| Crystal | Space group | Method | Remark | Result |
|---|---|---|---|---|
| LaScAu2O6 | P2/m | SevenNet-0 (machine-learned potential) | - | formation energy -1.8 eV/atom |
| RbScGeBr5Cl | P1 | DFT-PBEsol | - | bulk modulus B 13 GPa |
| Sc4Ga3N7 | R-3m | vdW-DF2 | - | electron effective mass 0.32 m0 |
| Ni2Bi | Fd-3m | optB88-vdW | - | formation energy 0.2 eV/atom |
| Ca3SbCl3 | Pm-3m | DFT-r2SCAN | - | electron effective mass 0.46 m0 |
| Pb2NiF6 | P-3 | DFT (LDA) | - | electron effective mass 2.53 m0 |
| W2V2Ge3Si5 | P4mm | DFT-HSE06 | - | V/N 14 Å3/atom |
| RbKLiTiOF5 | Imm2 | optB86b-vdW | doubtful: it includes the strain energy of another functional's geometry | formation energy -3.2 eV/atom |